{"compound": "η-Ta₂N₃", "space_group": "Pnma, #62", "method": "DFT (r2SCAN)", "formation energy per atom [eV per atom]": -1.2}
{"compound": "U₂ONS₂", "space_group": "P-4m2, #115", "method": "r2SCAN+rVV10", "net magnetization [μB per atom]": 0.5}
{"compound": "Na₃VO₄", "space_group": "P-43n, #218", "method": "DFT (r2SCAN)", "atomic volume [Å^3/atom]": 14}
{"compound": "NbIr₂B₂", "space_group": "Cc, #9", "system": "non-spin-polarized", "method": "DFT (PBE)", "atomic volume [Å^3/atom]": 12}
{"compound": "BaBe₂V₂O₈", "space_group": "P-1, #2", "method": "r2SCAN+rVV10", "formation energy per atom [eV per atom]": -2.8}
{"compound": "Mg₂(BO₃)F", "space_group": "Pna2₁, #33", "method": "r2SCAN+U", "density ρ [g/cm³]": 3.13}
{"compound": "Na₂VP₂", "space_group": "P-4m2, #115", "method": "DFT (r2SCAN)", "net magnetization [μB per atom]": 0.2}
{"compound": "Fe₄N₃", "space_group": "Pm-3m, #221", "method": "DFT (r2SCAN)", "density ρ [g/cm³]": 6.59, "E_coh [eV per atom]": 4.66, "N(EF) [per eV per atom]": 0.593}
{"compound": "V₅F₁₈", "space_group": "C2/m, #12", "method": "r2SCAN+U", "formation energy per atom [eV per atom]": -3.0}
{"compound": "LiSiO(OH)3", "space_group": "P1", "method": "r2SCAN+rVV10", "net magnetization [μB per atom]": 0.0}
{"compound": "TaNiOs₂", "space_group": "Ama2, #40", "method": "DFT (r2SCAN)", "formation energy per atom [eV per atom]": -0.2}
{"compound": "Hf3Fe2Si3", "space_group": "Cmcm", "method": "DFT (r2SCAN)", "density ρ [g/cm³]": 9.81, "N(EF) [per eV per atom]": 0.32}
{"compound": "Ni₃SnN", "space_group": "Pm-3m, #221", "method": "DFT (r2SCAN)", "atomic volume [Å^3/atom]": 12}
{"compound": "W₃MoO₈", "space_group": "P3m1, #156", "method": "DFT (r2SCAN)", "density ρ [g/cm³]": 9.60, "decomposition energy ΔEd (compound minus competing phases) [meV per atom]": 59, "E_coh [eV per atom]": 6.40, "N(EF) [per eV per atom]": 0.21}
{"compound": "CaCu₂SiS₄", "space_group": "Pmn2₁, #31", "method": "hybrid DFT (HSE06)", "calculated band gap [eV]": 3.2}
{"compound": "ZnCoO₂", "space_group": "Pmc2₁, #26", "method": "r2SCAN+U", "net magnetization [μB per atom]": 0.0}